Simulation summary

| Formula | Symmetry | Case | Functional | Result | expt. |
|---|---|---|---|---|---|
| CrWSi4 | F222 | - | r2SCAN meta-GGA | ρ 7.660 g/cm³; average nearest-neighbour interatomic distance 2.514 Å; mean interatomic distance between chromium and its 10 nearest neighbouring atoms 2.562 Å; mean interatomic distance between tungsten and its 10 nearest neighbouring atoms 2.568 Å | - |
| cubic MgO2 | - | biaxially strained by -1% in the (001) plane | r2SCAN meta-GGA | ρ 3.357 g/cm³; average nearest-neighbour interatomic distance 1.677 Å; shortest Mg–X distance (X in the first shell) 2.060 Å; maximum first-shell Mg–neighbour separation r_max 2.083 Å; εzz (z normal to the (001) plane) 0.607 % | unstrained MgO2 (Pa-3): density = 3.3 g/cm³ |